[SevenNet-0 (machine-learned potential)] tetragonal ordered CaZr0.5Ti0.5O3 in #99 (remark: doubtful: it relaxed to a cell whose proportions differ from the given one's by over 8%): formation energy per atom = -3.15 eV per atom
[DFT (PBE)] TaSnS2Se2, atomically thin sheet: electronic density of states near the Fermi level (within about 0.2 eV) = 0.423 states/eV per atom